Calculated properties

We ran transition-state theory on r2SCAN+rVV10 (no better than guessing on published processes) on the initial uptake of RuO4 after the inhibitor isopropanol (100 Pa; a layer with a one-molecule gap in each cell wherever it stays) on pristine TiN(100) compared to amorphous Si3N4 bearing NH2 (4.3 nm⁻²) and NH (4.3 nm⁻²) (gas-phase precursor at a pressure of 10 Pa) (remark: this method missed its lab check on sticking probabilities; first steps on ideal surfaces, not a film's selectivity; one patch of a glass that a learned potential made; the limits are for a further step that takes 1 s or no time; the slab has a lower form; this approach missed its lab check on selectivity; uptake on Si3N4 is rough; uptake on TiN(100) is rough) and found that its lower bound of log10 of the TiN(100)-to-Si3N4 uptake-rate ratio at 150 °C is 7.5, its lower bound of log10 of the TiN(100)-to-Si3N4 uptake-rate ratio at 250 °C is 6.9, its lower bound of log10 of the TiN(100)-to-Si3N4 uptake-rate ratio at 350 °C is 6.4, its log10 of the TiN(100)/Si3N4 uptake rate ratio, upper limit, at 150 °C is 10.4, its log10 of the TiN(100)/Si3N4 uptake rate ratio, upper limit, at 250 °C is 9.2 and its log10 of the TiN(100)/Si3N4 uptake rate ratio, upper limit, at 350 °C is 8.4.